triclinic C12H16GaNO5W in P-1, #2 by r2SCAN+rVV10 -> formation energy -0.29 eV/atom
monoclinic KVO2(SeO4)·3H2O in P21, #4 by r2SCAN + SOC -> r2SCAN gap with the coupling 3.24 eV
monoclinic InNZr3 in C2/m, #12 by r2SCAN -> resistivity times mean free path along worst axis 43.0 ×10⁻¹⁶ Ω m²
tetragonal ordered BaMg0.5Zn1.5Al2 in P-4m2, #115 by r2SCAN -> formation energy -0.21 eV/atom
orthorhombic AgCl4Cu2Fr in I222, #23 by HSE06 -> calculated least direct gap 4.12 eV, calculated band gap with spin-orbit coupling 3.55 eV, calculated least direct gap with spin-orbit coupling 4.10 eV
H4N2O3-II by r2SCAN+rVV10 -> electron density of states mass 3.6 m_e, effective density of conduction states at 300 K 1.7e+20 per cm³, distance to the next conduction band 0.00 eV, hole mass 6.3 m_e, hole density of states mass 15 m_e, effective density of valence states at 300 K 1.4e+21 per cm³
L21 AlCo2Ta by r2SCAN -> plasma frequency 3.23 eV, rms Fermi velocity 5.16 ×10⁵ m/s, resistivity times mean free path 24.9 ×10⁻¹⁶ Ω m², spin polarisation of current 100 %
monoclinic C8H9NO2 in P21/c, #14 by r2SCAN+rVV10 shifted to the HSE06 gap -> onset of direct absorption at 1 per μm 3.89 eV, calculated onset above band gap 0.06 eV, onset of direct absorption at 10 per μm 3.97 eV, direct absorption at 589 nm 0.00 per μm, efficiency of an ideal solar cell 0.5 μm thick by direct absorption 0.1 %
monoclinic B4NbTi3 in Pm, #6 by r2SCAN -> electrons per atom (filled shells, Ti 3d) 2.8, band centre from the Fermi level (filled shells, Ti 3d) -1.81 eV, electrons per atom (filled shells, Nb 4d) 4.1, band centre from the Fermi level (filled shells, Nb 4d) -2.56 eV, electrons per atom (filled shells, B 2p) 2.6, band centre from the Fermi level (filled shells, B 2p) -3.52 eV
tetragonal AuMn4Ti5 in P4/mmm, #123 by r2SCAN -> wavelength (dip in reflectance) 460 nm, reflectance (dip in reflectance) 50 %
hexagonal BLa3O9Te in P63, #173 by r2SCAN -> mean Bader charge (La) 2.24 e, mean Bader charge (B) 2.39 e, mean Bader charge (Te) 3.41 e, mean Bader charge (O) -1.39 e
triclinic CoSn2Tb in P-1, #2 by r2SCAN -> mean Bader basin volume (Tb) 18.8 Å³, mean Bader basin volume (Co) 16.8 Å³, mean Bader basin volume (Sn) 26.4 Å³